Simulation summary

free-standing (100) slab of polar orthorhombic (Pca21) HfO₂ with 6 cation layers, polar c axis, 1×2 surface cell (51 Å²), unpassivated, 1 Be_Hf + 1 V_O per cell, Be in the subsurface (second) cation layer by one-shot HSE06 on r²SCAN+rVV10 orbitals and geometries (remark: the same calculation in r2SCAN+rVV10 missed its lab check; the doped film is only metastable with the dopants in the middle; includes a rearrangement of a face with the dopants in the middle) -> Be dopant segregation energy referenced to the mid-film position, negative for favorable segregation -0.788 eV per Be